Computed values

When B2 AuMg in Pm3̄m (r2SCAN structure) is calculated with r²SCAN + Boltzmann transport with a constant mean free path (remark: not checked against measurements), the [ρ(B) − ρ(0)]/ρ(0) (orbital, B ⊥ J, mean of three axes, Bλ = 100 T nm) is 0.55 %, the [ρ(B) − ρ(0)]/ρ(0) (orbital, B ⊥ J, mean of three axes, Bλ = 1000 T nm) is 19 %, the longitudinal orbital MR (three-axis average, field × mean free path = 100 T nm) is 0.16 % and the longitudinal orbital MR (three-axis average, field × mean free path = 1000 T nm) is 5.6 %. We ran PBEsol ΔSCF on r²SCAN+rVV10 geometries on a C atom (bonded to 2 H and 2 C; one of 2 alike) of intact adsorbed Ru(EtCp)2 on bare Mo(110) (coverage 0.89 per nm²) (remark: not checked against measurements; partly dissociated, with a bond stretched by over 18%) and found that its core-level C 1s binding-energy shift (relative to C bonded to 2 H and 2 C in gaseous Ru(EtCp)2, after adding the adsorbate-free surface's work function) is -0.27 eV. We ran r²SCAN on a Zn atom (bonded to 4 O; 3.51 Å from the defect) at an O vacancy (charge +2; the missing O was bonded to 3 In and 1 Zn; nearest metals In at 2.2 Å, In at 2.4 Å, In at 2.8 Å, In at 3.3 Å and Zn at 3.5 Å) in a-InGaZnO₄ (low density, 5.53 g/cc) (remark: not checked against measurements; a learned potential made the glass; includes a lasting rearrangement of the glass; without the cell's charged background, about 0.2 eV higher per unit of positive charge; with the core hole its sign may differ) and found that its initial-state Zn 1s core-level binding energy shift relative to the Zn average in the defect-free film is 0.62 eV and its initial-state Zn 1s core-level binding energy shift relative to the same atom in the defect-free structure is 0.09 eV. When a neutral K atom interacting with a neutral In atom in vacuum (lowest electronic state found, head-on collision, by centre-of-mass energy) is calculated with scalar-relativistic ωB97M-V (remark: not checked against measurements), the apsis of the collision at 1000 eV is 0.595 Å and the apsis of the collision at 3000 eV is 0.4029 Å. When the reaction OH* + triazole → C2H2N3* + H2O (triazole = 1,2,4-triazole) on amorphous Al₂O₃ surface bearing 7.2 OH groups per nm² (1.11 nm² cell) is calculated with optB88-vdW//r²SCAN+rVV10 (remark: r2SCAN+rVV10 missed its lab check on barriers; a lower path may exist; includes a surface proton's move; one patch of a glass that a learned potential made; other bonds change too; the slab has a lower form), the activation barrier from the adsorbed state is 1.19 eV. When a Cl atom (in Cl3Hf; bonded to Hf) of the adsorbed product of the step O-H* + HfCl4 → O-HfCl3* + HCl on hydroxylated m-ZrO₂(1̄11) at a bridging OH coverage of 4.5 nm⁻² (coverage 0.75 per nm²) is calculated with HSE06 ΔSCF on r²SCAN+rVV10 geometries (remark: its lab check passed, but had no case like this; the product may have lower forms), the Cl 2p3/2 binding energy (referenced to the vacuum level of the adsorbate-free surface, calibrated to one measured line) is 203.20 eV. When rutile TiO2 with 1 S for O in 8 formula units (stress-free, space group Cm) is calculated with GGA-PBEsol (remark: not checked against measurements), the ω_min of the optical phonons at Γ (24-atom cell, nonanalytic term excluded) is 76 cm^-1 and the highest optical phonon frequency at q = 0 (24-atom cell, no non-analytical correction) is 782 cm^-1. When the N interstitial in monoclinic HfO₂ (charge +2, C1 symmetry, atom: the defect's N, with 2 O and 4 Hf as neighbours) is calculated with r²SCAN, the Einstein frequency along the stiffest axis (all other atoms fixed) is 902 cm^-1, the Einstein-oscillator wavenumber ν̃_E for one atom vibrating along its second-stiffest axis in an otherwise rigid lattice is 753 cm^-1 and the single-atom vibrational frequency in the softest direction with all other atoms frozen is 299 cm^-1. When the N–In complex (N_{Si}–In_{Si}) in diamond cubic Si (in its lowest form at each charge) is calculated with DD-r²SCAN, the relaxation volume ΔV_rel of the 0 charge state is -13.7 Å³, the biaxial strain coefficient of the formation energy, (001) plane, tensile strain positive, charge state q = 0 is 107 meV/%, the strain sensitivity of the defect formation energy under [110] uniaxial tensile stress, signed minimum over orientations (q = 0) is 39 meV/% and the strain derivative of the defect formation energy for uniaxial stress along [110] (tensile strain positive), charge state 0, maximum over defect orientations is 61 meV/%. When Ru on the In site in wurtzite InN in P6₃mc is calculated with r²SCAN with HSE06 band edges (remark: an unsure finite-size correction; this method missed its lab check on levels), the ZPL (h⁺ capture at q = +2) is 0.52 eV, the reorganisation energy λ for hole capture by a centre of charge +2 is 0.25 eV, the average phonon energy ⟨ħω⟩ for hole trapping at a defect of charge +2 is 68 meV, the lower-bound estimate of the Huang–Rhys parameter S for hole trapping in charge state +2 is 3.6 and the classical energy barrier for hole capture by multiphonon emission at charge +2 is 0.08 eV. We ran RPBE//rev-vdW-DF2 on Ta(NH₂)(HI)I₂/ε-TaN(101̄1) (N-terminated surface) (remark: the same calculation in rev-vdW-DF2 missed its lab check; some starts fell apart, so it may be short-lived) and found that its formation energy relative to Ta(s), HI(g), NH₃(g) and H₂(g) is -3.87 eV. When the dissociation of aqueous [Ti(OH)₃(H₂O)₃] into H⁺ and [Ti(OH)₄(H₂O)₂]⁻ is calculated with ωB97M-V/SMD//B3LYP-D4 with 12 explicit outer waters (remark: this method missed its lab check; the method's mean absolute error on like measurements is 1.6 log units), the ionisation constant pKa at 25 °C is 11.4 and the ΔrG° at 25 °C is 64.8 kJ/mol. We ran ωB97M-V/SMD//B3LYP-D4 on Si–H bond cleavage in SiH₃-H by OH⁻ in aqueous solution (3 further explicit waters, etchant at 1 mol/L, associative path) (remark: this method missed its lab check) and found that its electronic part (gas phase) of the Gibbs activation barrier at 25 °C is -27.7 kJ/mol, its implicit solvation term in ΔG‡ (25 °C) is 41.4 kJ/mol, its ΔZPE‡ at 25 °C is 8.2 kJ/mol, its thermal enthalpy term in the activation free energy at 25 °C is -4.0 kJ/mol and its entropic component of the activation free energy (−TΔS, 25 °C) is 47.8 kJ/mol. We ran transition-state theory on ωB97M-V//r²SCAN+rVV10 on (cyclopentadienyl)tris(dimethylamido)hafnium adsorbed on a full inhibitor layer of pivalic acid (bound by tBuCOOH + NH2* → C5H9O2* + NH3; 3.4 per nm²), less one molecule per cell, on amorphous Si₃N₄, surface groups: 4.3 NH₂/nm² + 4.3 NH/nm² (1.16 nm² cell) (remark: not checked against measurements; one patch of a glass that a learned potential made; the slab has a lower form; with estimated vibrations) and found that its activation energy of non-dissociative desorption at 250 °C (Arrhenius) is 0.81 eV, its log10[k_des,mol (s⁻¹)] at 150 °C is 9.5, its log10[k_des,mol (s⁻¹)] at 250 °C is 11.3 and its log10[k_des,mol (s⁻¹)] at 350 °C is 12.6. We ran HISS + transition-state theory with a kT/h prefactor on an O vacancy near the interface of GeO2 on Ge(001) (0.6 Å into the amorphous GeO2 from interface 1, total charge 0, reaction: Ge-Ge + H2O → Ge-OH + H-Ge) (remark: one path at one site in one model; an end point may not be fully relaxed; may include a change elsewhere in the stack; not checked against measurements) and found that its lg(kf/s⁻¹), ZPE-corrected, at 125 °C is 6.9, its lg(kf/s⁻¹), ZPE-corrected, at 400 °C is 9.6, its log10 of the ZPE-corrected reverse rate constant in s⁻¹ at 125 °C is -3.0 and its log10 of the ZPE-corrected reverse rate constant in s⁻¹ at 400 °C is 3.7. We ran DLPNO-CCSD(T)/CBS//B3LYP-D4 plus ωB97M-V/SMD solvation with no outer waters on AgCl(H₂O)₂(aq) + Cl⁻ = AgCl₂⁻ + 2 H₂O (remark: the same calculation in ωB97M-V/SMD missed its lab check; the method's mean absolute error on like measurements is 9.5 log units) and found that its log10 of the association constant at 25 °C is 12.9. We ran r²SCAN+rVV10 on the reaction Ru(tmm)(CO)3 → Ru(tmm)(CO)2* + CO (Ru(tmm)(CO)3 = tricarbonyl(trimethylenemethane)ruthenium) at a full inhibitor layer of (dimethylamino)trimethylsilane (bound by SiMe3(NMe2) + H* → SiC3H9* + C2H7N; 3.9 per nm²), less one molecule per cell, on amorphous Ta₂O₅ surface bearing 4.7 OH groups per nm² (1.27 nm² cell) (remark: not checked against measurements; one patch of a glass that a learned potential made; the slab has a lower form) and found that its energy of the transition state with respect to the separated reactants is 1.61 eV, its activation barrier from the adsorbed state is 2.09 eV, its shift of the transition-state energy by the inhibitor, inhibited less uninhibited surface, each at its best site is 0.92 eV, its E(adsorbed products) − E(separated reactants) is 1.38 eV and its ΔEr for non-interacting reactants going to non-interacting products is 1.39 eV. We ran B2GP-PLYP-D3(BJ)//ωB97X-D3(BJ) on gas-phase RhI₄ fragmenting into RhI₃ and atomic iodine (remark: not checked against measurements; a ground state's spin is unsure) and found that its BDE at 0 K is 1.51 eV. When one impact of a neutral 25 eV Ar atom on bare Si0.5Ge0.5(100), with buckled dimers (p(2×2)) (incident along the normal, aimed at a point 0.1 Å from the highest atom, which is Ge, on a line that passes 0.09 Å from Ge at the top and 1.84 Å from Ge 1.7 Å below the top, slab at 0 K, at the moment of the greatest force on the projectile) is calculated with r²SCAN (remark: not checked against measurements; one trajectory, not a mean), the potential energy referenced to the undisturbed surface and a distant projectile is 15.81 eV. We ran harmonic transition-state theory on RPBE//rev-vdW-DF2 on SiCl₂* dissociation to SiCl* + Cl* over Si-precovered, Si-terminated CoSi₂(111) (16.1 adatoms/nm²) (1.12 nm² cell) and found that its log₁₀ of the forward rate constant kf (s⁻¹) at 200 °C is 6.4, its log₁₀ of the forward rate constant kf (s⁻¹) at 300 °C is 7.5, its log₁₀ of the forward rate constant kf (s⁻¹) at 400 °C is 8.3, its log10 of the reverse rate constant in s⁻¹ at 300 °C, per site at unit coverages is 4.9 and its log₁₀ of the surface reaction probability per collision from the gas phase at 300 °C is -0.5. When a vacancy of O next to a vacancy of O in beta-Ga2O3 in C2/m (on the O site with 3 Ga neighbours at a mean 1.91 Å and the O site with 3 Ga neighbours at a mean 1.87 Å, net spin 0 μB at charge +2 and 1 μB at charge +1) is calculated with HISS + one-dimensional multiphonon theory with HSE06 coupling (remark: one charge is never the lowest (negative U); from an extrapolated curve; near or past the s-wave limit, so it only shows fast capture; such values missed their lab check badly, and real capture can be far faster), the direct NMP electron capture cross section, 300 K, charge state +2 is 1.1e-12 cm². When the elementary step CpH* → (Cp)* + H* on the Si termination of NbSi₂(101̄2) is calculated with r²SCAN+rVV10//rev-vdW-DF2 (remark: the same calculation in rev-vdW-DF2 missed its lab check; the surface itself rearranges), the activation energy from the adsorbed reactant is 1.00 eV and the saddle-point energy with respect to the gaseous reactant is -0.60 eV. We ran rev-vdW-DF2 on Hdmap adsorbed on Ni/Si-terminated NiSi(010) (axes b < a < c) (Hdmap: 1-dimethylamino-2-propanol) (remark: this method missed its lab check on binding energies) and found that its Gibbs free energy change on adsorption (harmonic) at 200 °C and 10 Pa is 0.09 eV, its Gibbs free energy change on adsorption (harmonic) at 300 °C and 10 Pa is 0.38 eV and its Gibbs free energy change on adsorption (harmonic) at 400 °C and 10 Pa is 0.68 eV. When an adlayer of AlCl on Ru(0001) (1.02 nm² cell) is calculated with r²SCAN+rVV10//rev-vdW-DF2 (remark: not checked against measurements; at best metastable in rev-vdW-DF2), the coverage-averaged adsorption energy at 11.8/nm², per adsorbate, negative when stable is -3.47 eV. When the gas-phase abstraction Ru(EtCp)(dmpd) + H → Ru(cyclo[C(CHCH3)CHCHCHCH])(dmpd) + H2 (dmpd: 2,4-dimethylpentadienyl) is calculated with transition-state theory with Eckart tunneling on ωB97M-V//ωB97X-D3(BJ) (remark: not checked against measurements), the log10 of the bimolecular rate constant in cm³/(molecule·s) at 100 °C (high-pressure limit) is -14.3, the log10 of the bimolecular rate constant in cm³/(molecule·s) at 200 °C (high-pressure limit) is -13.7, the log10 of the bimolecular rate constant in cm³/(molecule·s) at 300 °C (high-pressure limit) is -13.2 and the log10 of the bimolecular rate constant in cm³/(molecule·s) at 400 °C (high-pressure limit) is -12.8. When the reaction OH* → H* + O* on Si-terminated tetragonal MoSi2(112) precovered with 12.1 O per nm² (1.24 nm² cell) is calculated with rev-vdW-DF2 (remark: this method missed its lab check on clean surfaces' barriers; the layer has a lower arrangement that the search missed; the barrier may be too high, as the path starts above the reactants' lowest state; the surface itself rearranges; may include a further rebuilding of the surface), the difference in gas-referenced transition-state energy between the covered and clean surfaces (covered − clean) is 0.05 eV. When gaseous Rh(MeCp)(CO)2 (name: dicarbonyl(methylcyclopentadienyl)rhodium) is calculated with binary-encounter-Bethe (BEB) theory on Hartree-Fock orbitals with an ωB97M-V threshold (remark: not checked against measurements; Hartree-Fock's electronic state may differ from DFT's), the rate coefficient for ionization by electron impact (Maxwell–Boltzmann distribution, k_BT_e = 2 eV) is 8.6e-16 m³/s, the rate coefficient for ionization by electron impact (Maxwell–Boltzmann distribution, k_BT_e = 3 eV) is 5.3e-15 m³/s, the rate coefficient for ionization by electron impact (Maxwell–Boltzmann distribution, k_BT_e = 5 eV) is 3e-14 m³/s and the rate coefficient for ionization by electron impact (Maxwell–Boltzmann distribution, k_BT_e = 10 eV) is 1.5e-13 m³/s. When the gas-phase fragmentation of precursor ion Rh(O₂CH)₃⁺ to product ion Rh(O₂CH)₂⁺ and neutral O₂CH is calculated with ωB97M-V//ωB97X-D3(BJ) (remark: not checked against measurements; far from the other functionals; a ground state's spin is unsure), the dissociation energy at 0 K is 2.51 eV. When AlBr₃* → AlBr₂* + Br* on the Al-terminated Al₃Ti(110) surface is calculated with rev-vdW-DF2, the Al-Br bond length in the transition state (breaking bond) is 3.06 Å, the magnitude of the imaginary vibrational wavenumber at the saddle point, slab kept rigid is 47 cm^-1, the q_Bader(ads) at the TS is -1.39 e and the ΔE_ZPE‡ for the forward reaction is -0.01 eV. We ran ωB97M-V/SMD//B3LYP-D4 on the solution-phase reaction HF + Si(OH)(OSiH₃)(NHSiH₃)₂ → SiH₃(OH) + SiF(OH)(NHSiH₃)₂ (solvent: water) (undissociated molecules at 1 mol/L in pure water, no explicit solvent) (remark: checked against only a few measurements; the continuum hydrates HF too weakly) and found that its ΔG of reaction (25 °C) is -30.4 kJ/mol and its reaction energy (electronic, no ZPE or thermal corrections) is -23.3 kJ/mol. We ran r²SCAN + Boltzmann transport with a constant mean free path on Al₅Mo in P6₃22 (r2SCAN structure) (remark: not checked against measurements) and found that its [ρ(B) − ρ(0)]/ρ(0) (orbital, B ⊥ J, mean of three axes, Bλ = 100 T nm) is 0.68 %, its [ρ(B) − ρ(0)]/ρ(0) (orbital, B ⊥ J, mean of three axes, Bλ = 1000 T nm) is 21 %, its longitudinal orbital MR (three-axis average, field × mean free path = 100 T nm) is 0.17 % and its longitudinal orbital MR (three-axis average, field × mean free path = 1000 T nm) is 6.4 %. When the gas-phase ion-pair formation e⁻ + Sb(SiMe3)3 → Sb(SiMe3)2⁻ + SiMe3⁺ + e⁻ is calculated with r²SCAN-D4//ωB97X-D3(BJ) (remark: not checked against measurements), the thermodynamic energy threshold E_thr at 0 K is 7.15 eV.